Calculated properties

The point defect N_C (next to 1 Si and 3 W) in NbWSi₂C₄ (space group P3m1) (1 out of 16) was studied in r2SCAN+D3(BJ)-ATM, where its DOS within ~0.4 eV of E_F equals 0.303 states/eV per atom.
Within DFT (PBEsol), a neutral N vacancy (site 3 of 5) in InGaN2 (space group Amm2) (32-atom cell, from the pure elements) is found to have an E_form of 1.46 eV.
Within DFT (PBEsol), the neutral point defect Seᵢ in Zn₇Se₅Te₂ (space group R3m) (42-atom supercell, elemental reference states) is found to have an E_form of 1.77 eV.
A neutral O vacancy (site 1 of 3) in RuIr3O8 (space group Immm) (24-atom cell) was studied in DFT (PBEsol), where its DOS within ~0.4 eV of E_F equals 0.488 states/eV per atom.
Within DFT (PBEsol), the (001) face of Co₃Si (space group Cmcm) (film thickness 3.6 Å) is found to have a net magnetization of 0.98 Bohr magnetons per atom.
Within hybrid DFT (HSE06), the (101̄1) face of CaSn₂Bi₂ (space group R3̄m) (film thickness 11.6 Å) is found to have a DOS within ~0.2 eV of E_F of 0.332 states/eV per atom.
The (112̄0) face of Ge₂HfTiO₆ (space group R3m) (film thickness 5.6 Å) was studied in DFT (r2SCAN), where its γ_surf equals 0.51 J m⁻².
Zn2PbMnO6 (space group R3) was studied in PBEsol+U, where its volume per atom equals 11.0 Å³/atom.
Within r2SCAN+rVV10, the (100) face of ScNbSi (space group P4/nmm) (film thickness 5.8 Å) is found to have a calculated bandgap of 0.00 eV.
Within DFT (r2SCAN), the (101) face of Nb₂Si (space group I4/mcm) (film thickness 3.9 Å) is found to have a work function of 4.01 eV.
The neutral point defect v_Se (site 3 of 3) in a sheet of In₂Ga₂Se₃Te (32-atom host supercell) was studied in DFT (PBEsol) (remark: doubtful), where its electron affinity (EA) equals 4.43 eV.
The neutral point defect Xeᵢ in BeAl₂Te₄ (space group I4̄) (35-atom supercell, elemental reference states) was studied in AM05 (remark: doubtful: it includes the strain energy of another functional's geometry), where its E_form equals 4.17 eV.
Within DD-RSH-CAM, the point defect P_S (site 2 of 2) in ScBi₃S₆ (space group R3̄) (1 out of 24) is found to have a calculated largest energy gap near the Fermi level of 1.186 eV, a calculated occupied-unoccupied gap of 1.089 eV, a net μ_spin per cell of 1 Bohr magnetons and a highest spin moment of any atom of 0.452 Bohr magnetons.
The point defect Nb_Mo (next to 1 Mo and 7 Ta) in Ta₄Mo₃ (space group R3m) (1 out of 12) was studied in DFT (r2SCAN), where its ΔE_sub equals 0.42 eV.
The neutral point defect Liᵢ in NaSrAs (space group F4̄3m) (24-atom supercell, elemental reference states) was studied in DFT (r2SCAN), where its E_form equals 1.00 eV.
Within DFT (PBEsol), Hf₃GaO (space group Cmcm) is found to have a DOS within ~0.4 eV of E_F of 0.509 states/eV per atom.